First-principles data

1. NaLiSiO₃ in Cc: r²SCAN V/N 11.1 Å³ per atom
2. BaAg₂P₂ in I4/mmm: r²SCAN density ρ 6.45 g/cm³, ΔE vs. competing phases 66 meV atom⁻¹, E_coh 3.44 eV atom⁻¹, N(EF) 0.14 per eV per atom
3. ZrGe in Cmcm, element: Ge: r2SCAN, harmonic square root of the one-axis MSD of germanium atoms at 298 K calculated with the r²SCAN functional 0.07 angstrom
4. Nb₂O₅ in P2: HSE06, of the electrons alone, at long wavelengths real part of the refractive index 2.221, optical birefringence 0.115 [expt.: Nb2O5 (B, C2/c): refractive index 2.64 (at 632.8 nm)]
5. Cs2(CN)(N3) in Pnma: r²SCAN ΔHf -0.26 eV atom⁻¹
6. PtP₂H₂ in P2₁/c: r2SCAN+rVV10 lowest optical phonon frequency at Γ 71 cm^-1, maximum phonon frequency ω_max at Γ (with NAC) 1993 cm^-1
7. melilite-type La₂Be₂GeO₇: HSE06 computed band gap Eg 5.95 eV
8. K₂Dy₄Cu₄S₉ in C2/m: r²SCAN ε∞ 6.50, frequency of the lowest-lying optical mode 41 cm^-1, maximum phonon frequency ω_max at Γ (with NAC) 340 cm^-1, K vibrational wavenumber (in phase with its own images) 119 cm^-1
9. LiNbO3-type ZnTiO₃ in R3c, start: r²SCAN: GW (G0W0 from r2SCAN) computed band gap Eg 4.88 eV [expt.: ZnTiO3 (R-3): band gap 3.1 eV]
10. TlAgHgTe2 in Pnma: r²SCAN magnetic moment 0.00 Bohr magnetons per atom
11. YBiNb₂O₈ in C2: the Bethe-Salpeter equation (on r2SCAN's bands) lowest singlet exciton binding energy from the Bethe–Salpeter equation 0.490 eV, E(first bright exciton) − E(S1) 0.000 meV, total oscillator strength f_tot of the first bright exciton 1.96 per nm³, oscillator strength of the first bright exciton along its strongest polarization direction 5.9 per nm³, exciton singlet–triplet splitting 97.1 meV
12. BaC₄O₄ in I4₁/a: r²SCAN ε∞ 3.20, lowest optical phonon frequency at Γ 78 cm^-1, maximum phonon frequency ω_max at Γ (with NAC) 1814 cm^-1